{"formula": "tetragonal ZrAgAl (110) surface", "sg": "I4mm", "case": "10.7 Å film", "xc": "DFT (r2SCAN)", "mean density of states in a window of roughly ±0.2 eV centred on EF [states/eV per atom]": 0.599}